Formula	Space group	System	experiment	Theory	Remark	Result
orthorhombic GeO5W	Amm2, No. 38	-	-	PET-OMat-S (machine-learned potential)	-	shear modulus (Hill average) 77.54 GPa; Young's modulus (Hill average) 201.3 GPa; Poisson's ratio (Hill average) 0.298; longitudinal speed of sound in a polycrystal 6.631 km/s; transverse speed of sound in a polycrystal 3.555 km/s; elastic Debye temperature 502.6 K
trigonal C3Nb2W	P-3m1, No. 164	(0001) in-plane biaxial strain of +1%	-	PET-OMAD-S (machine-learned potential)	-	energy relative to the unstrained cell 2.371 meV/atom; mean in-plane stress, positive in tension 3.587 GPa
hexagonal Mn2SeTe	P-6m2, No. 187	(0001) in-plane biaxial strain of +1.2%	-	PBE	-	strain normal to the (0001) plane -0.939 %
trigonal Pb2SeTe2Zn	P3m1, No. 156	-	-	r²SCAN	-	theoretical band gap 0.70 eV
SrAl2HfO6	R32	-	-	PBEsol	-	theoretical band gap 3.82 eV
trigonal CNbTa	P3m1, No. 156	(0001) in-plane biaxial strain of -0.75%	-	PET-MAD-S 1.6 (machine-learned potential)	-	volume 13.8 Å³ per atom
monoclinic GeO8Sn2Zn2	C2/m, No. 12	-	-	r²SCAN	-	density 5.849 g/cm³; mean distance to the nearest neighbour 1.945 Å; lattice constant a 13.01 Å; lattice constant b 3.109 Å; lattice constant c 9.828 Å; β of the conventional cell 125.6 °
monoclinic Ge4S2SeTe	Pm, No. 6	(001) in-plane biaxial strain of +2%, no out-of-plane cell relaxation	-	HSE06@PBE	-	theoretical band gap 0.71 eV
orthorhombic N5V4Zr	Immm, No. 71	-	-	r²SCAN	-	density 6.416 g/cm³; mean distance to the nearest neighbour 2.042 Å; lattice constant a 2.990 Å; lattice constant b 4.220 Å; lattice constant c 14.98 Å; mean distance from the V site to its 6 nearest neighbours 2.102 Å
ZnO	F-43m	+1.5% biaxial strain in the (111) plane	unstrained ZnO (wurtzite, P63mc): electron mass = 0.27 m_e	LDA (VWN)	-	mean electron mass 0.12 electron masses
cubic CoTa2	Fm-3m, No. 225	-	-	SCAN	-	net moment 0.37 μB per atom
hexagonal Co6MoNb	P-6m2, No. 187	-2.25% uniaxial deformation along [0001]	-	PBE	doubtful	net moment 0.21 μB per atom
trigonal BiI3	P-3, No. 147	(0001) in-plane biaxial strain of +1.2%	unstrained BiI3 (R-3): band gap = 1.7 eV (direct)	LDA	-	theoretical band gap 2.21 eV
Ta3VO10	Pm	-	-	PBEsol	doubtful: it includes the strain energy of another functional's geometry	energy of formation -2.76 eV per atom
tetragonal InN4Sc2Y	I4/mmm, No. 139	-	-	PBE	-	lattice constant a 4.691 Å; lattice constant c 9.308 Å; density 5.670 g/cm³; mean distance to the nearest neighbour 2.327 Å; shortest distance from In to its first shell of neighbours 2.329 Å; longest distance from In to its first shell of neighbours 2.345 Å
AgBP2S6	-	2D sheet, in-plane strain: -0.75%, biaxial	-	PBEsol+D3	doubtful: it relaxed to a cell whose proportions differ from the given one's by over 8%	hole mass (harmonic mean over directions) 0.672 m_e; energy relative to the unstrained cell 0.902 meV/atom; mean in-plane stress, positive in tension -0.632 N/m